Computed values

crystal, space group, case, functional, remark, result
YHBrI, P6₃mc, "atomically thin sheet, 3-layer", rVV10, doubtful, CBM depth below vacuum 2.88 eV
LaRhP(112̄0) surface, P6₃/mmc, 4.1 Å thick layer, DFT (PBEsol), -, density of states within about 0.2 eV of the Fermi energy 1.278 states/eV per atom
V₂AlF₉, P3̄m1, "Co_V, 1 out of 6", DFT (PBEsol), -, density of states within about 0.4 eV of the Fermi energy 0.489 states/eV per atom; spin polarization P close to the Fermi level 64.21 %; net spin magnetization integrated over the cell 12.1 μ_B; largest atomic spin magnetic moment 2.655 μ_B
MgLa₂Y(100) surface, C2/m, 5.2 Å thick layer, DFT (PBEsol), -, surface energy γ 0.89 J m⁻²
CaLaPTe, R3m, "Vac_La[0], supercell of 28 atoms", DFT-LDA, "doubtful: differences from other cells or methods may come from unequal k-meshes, smearings or other settings", largest atomic spin magnetic moment 0.000 μ_B
BaCuSnSb, Cmcm, -, PET-MAD-S 1.6 (machine-learned potential), without LO-TO splitting, ω_max(Γ) 167 cm⁻¹
InSbSSe₂, P3m1, "atomically thin sheet, 1-layer", PET-OMat-S+D3(BJ) (machine-learned potential), -, energy of cleavage 0.37 J m⁻²
Cs₂NaAsBr₆, Fm3̄m, "Cuᵢ[0], pure-element reservoirs, 30-atom supercell", DFT (PBEsol), -, formation enthalpy 1.26 eV